Simulation summary

Cs2MgBrCl3 [Immm] / MS2 / computed band gap: 5.10 eV
Sc4PtCu2Ga [R-3m], (10-10) surface plane, film 5.3 angstroms in thickness / GGA-PBEsol / surface energy: 1.60 J/m²
CsO [Cmce], (110) surface, 8.0 Å film / LDA / electron affinity: 1.16 eV
Ba2MgAu4Zn3 [P-4m2], V_Ba (q = 0), simulation box of 30 atoms / HSE06 / density of states within about 0.4 eV of the Fermi level: 0.400 states/eV per atom
TiMn2Pt [P4/mmm], Mo_Ti, 1 of 8 replaced / MACE-MPA-0 (machine-learned potential) / substitution energy: 1.01 eV
TaMoN [P4/nmm], Ag_Ta, 1 of 8 replaced / GGA-PBEsol / density of states within about 0.4 eV of the Fermi level: 0.337 states/eV per atom
Ti3IrRhIn3 [P-6], V_Ti (q = 0), simulation box of 24 atoms / TM / density of states within about 0.4 eV of the Fermi level: 0.616 states/eV per atom
IrRhPd [P-3m1] / GGA-PBEsol / volume: 14.0 Å³ per atom
LaHS2 [P21/m], (110) surface, 10.1 Å film / GGA-PBEsol / ionization potential: 4.25 eV
In2Al3P4Sb [R3m], (11-20) surface plane, film 4.1 angstroms in thickness / r²SCAN / computed smallest direct gap: 2.267 eV
Mg3Y2Au4 [P-3m1], (10-10) surface plane, film 12.3 angstroms in thickness / HSE06 (remark: doubtful: the cell's symmetry or starting geometry may have kept it from a lower structure) / density of states within about 0.2 eV of the Fermi level: 0.460 states/eV per atom
Sr2Ag4ZnSn3 [P-4m2], V_Ag (q = 0) (site 2 of 3), simulation box of 30 atoms / optB88-vdW / density of states within about 0.4 eV of the Fermi level: 0.482 states/eV per atom
Pb4SnSTe4 [Cm] / HSE06 / computed widest gap near the Fermi level: 0.858 eV / computed gap between filled and empty levels: 0.858 eV
MgVO3 [Cmcm], (110) surface plane, film 4.7 angstroms in thickness / LDA / electron affinity: 3.85 eV
CsAgTeS3 [P21/c], Se substituting for S (site 3 of 3), 1 in 12 / r²SCAN / lattice constant a: 7.991 Å / lattice constant b: 10.96 Å / lattice constant c: 8.764 Å / mean distance from the doped site to its 3 nearest neighbours: 2.671 Å / change in volume per atom: 1.187 %
Zr4AlC2Sb [P-6m2], V_C (q = 0), simulation box of 32 atoms / MVS / density of states within about 0.4 eV of the Fermi level: 0.436 states/eV per atom